Relaxed structures from a DFT study of Ta on Hf's site next to a vacancy of O in HfZrO4 (Pc); polar orthorhombic phase, Hf and Zr in alternate (001) planes, on the O site with 2 Hf at 2.13 to 2.25 Å and 2 Zr at 2.13 to 2.26 Å

They can include metastable forms, forms that only their symmetry keeps from distorting, and reference structures, such as a clean host or a free molecule. Many lattices were held, and may come from another functional. Learned potentials proposed many of the starting structures, and made any amorphous part.

A supercell with the defect (23 Hf, 95 O, 1 Ta and 24 Zr atoms, charge +3), relaxed in r2SCAN:
143
Lattice="-5.2731 -10.1022 5.0861 -5.25 5.0511 -10.1482 5.2808 -5.0511 -10.1641" pbc="T T T"
Zr -0.08 -1.158 -17.811
O -1.358 0.203 -16.619
O -1.373 -4.851 -16.482
O -0.671 -2.166 -15.979
Hf 0.181 -3.873 -15.271
Hf -2.417 -1.172 -15.286
Hf -2.39 -6.187 -15.199
Ta -4.964 -8.79 -15.099
O -1.168 -4.859 -13.963
O -3.8 -0.218 -13.976
O -1.189 0.199 -14.023
O -3.805 -5.249 -13.942
O 0.718 -2.861 -13.455
O -1.899 -2.168 -13.465
O -4.526 -7.926 -13.401
O -1.877 -7.221 -13.425
O -4.542 -2.896 -13.415
Zr 2.39 -3.775 -12.755
Zr -2.681 -8.91 -12.651
Zr -0.095 -6.24 -12.687
Zr -2.745 -3.846 -12.681
Zr -0.161 -1.147 -12.705
Zr -2.761 1.16 -12.727
Zr -5.4 -6.172 -12.639
O -3.998 -10.283 -11.426
O -1.368 -9.929 -11.39
O 1.411 -5.268 -11.402
O -3.996 -5.222 -11.388
O -1.329 -4.857 -11.41
O -4.022 -0.135 -11.402
O -1.402 0.194 -11.409
O -3.486 2.357 -11.015
O -3.324 -7.893 -10.875
O -0.689 -7.251 -10.896
O -5.98 -7.245 -10.876
O 1.935 -2.863 -10.912
O -3.349 -2.828 -10.886
O -5.986 -2.192 -10.852
O -0.711 -2.197 -10.891
Hf -2.448 -11.279 -10.158
Hf 0.183 -8.959 -10.181
Hf -5.051 -8.912 -10.166
Hf 0.202 -3.868 -10.16
Hf -5.094 1.201 -10.164
Hf -2.421 -6.21 -10.147
Hf -5.068 -3.872 -10.129
Hf -2.441 -1.177 -10.137
Hf 2.638 -6.441 -9.964
O 4.1 -4.878 -9.266
O -3.826 -10.289 -8.885
O -1.186 -9.883 -8.871
O -3.819 -5.242 -8.876
O 1.428 -5.177 -8.852
O -1.183 -4.853 -8.886
O -6.464 -4.848 -8.858
O -3.842 -0.146 -8.908
O -6.474 0.218 -8.878
O -1.191 0.191 -8.844
O 0.841 -7.81 -8.5
O -1.918 -12.245 -8.359
O -7.184 -7.242 -8.365
O -1.899 -7.239 -8.363
O -4.553 -2.867 -8.355
O 0.707 -2.824 -8.392
O -4.517 2.223 -8.401
O -4.547 -7.932 -8.349
O 3.379 -7.218 -8.251
O -7.211 -2.159 -8.322
O -1.941 -2.16 -8.335
Zr -0.144 -11.268 -7.65
Zr 2.477 -8.961 -7.589
Zr -2.776 -8.921 -7.6
Zr -5.427 -6.249 -7.603
Zr -0.161 -6.236 -7.616
Zr -2.787 -3.866 -7.603
Zr -8.066 -3.848 -7.586
Zr 2.458 -3.799 -7.603
Zr -5.412 -1.188 -7.623
Zr -0.155 -1.183 -7.567
Zr -2.772 1.148 -7.573
O -4.042 -10.305 -6.316
O 1.227 -10.313 -6.324
O -1.399 -10.011 -6.31
O 1.235 -5.253 -6.336
O -4.085 -5.231 -6.321
O -9.667 -5.001 -6.316
O -6.793 -4.921 -6.292
O -1.421 -4.894 -6.331
O -4.047 -0.188 -6.344
O -1.419 0.182 -6.216
O -0.751 -12.517 -5.843
O -3.362 -7.921 -5.796
O 1.91 -7.92 -5.808
O -6.008 -7.285 -5.775
O -0.733 -7.303 -5.84
O -3.368 -2.855 -5.792
O 1.894 -2.842 -5.835
O -6.003 -2.216 -5.815
O -0.735 -2.224 -5.794
O -3.359 2.197 -5.793
O -8.608 -2.841 -5.694
Hf -5.078 -8.949 -5.055
Hf 0.183 -8.936 -5.053
Hf -2.458 -6.254 -5.07
Hf -5.103 -3.88 -5.061
Hf 0.165 -3.925 -5.104
Hf -2.49 -11.271 -5.045
Hf -7.686 -6.295 -4.995
Hf -2.47 -1.22 -5.033
O -3.82 -10.294 -3.785
O -1.199 -9.924 -3.799
O -3.824 -5.263 -3.814
O -9.052 -5.175 -3.817
O -6.427 -4.885 -3.768
O -1.182 -4.901 -3.816
O -3.851 -0.172 -3.822
O -1.21 0.203 -3.548
O -1.88 -12.293 -3.299
O -4.551 -7.944 -3.268
O -1.921 -7.236 -3.266
O -4.537 -2.876 -3.29
O 0.722 -2.926 -3.344
O -1.898 -2.221 -3.29
O -7.184 -7.25 -3.243
Zr -2.774 -3.92 -2.567
Zr -2.791 -8.907 -2.503
Zr -5.384 -6.271 -2.508
Zr -0.128 -6.246 -2.523
Zr -0.108 -1.328 -2.536
O -4.054 -10.284 -1.206
O -1.395 -9.915 -1.24
O -4.023 -5.285 -1.249
O -1.39 -4.846 -1.25
O -3.379 -2.944 -0.774
O -3.377 -7.921 -0.685
O -5.995 -7.265 -0.687
O -0.862 -2.081 -0.729
Hf -2.461 -11.27 0.021
Hf -2.458 -6.232 0.004
Hf -5.105 -8.935 0.079
O -3.833 -10.318 1.328
O -3.866 -5.23 1.28
O -4.552 -7.897 1.813
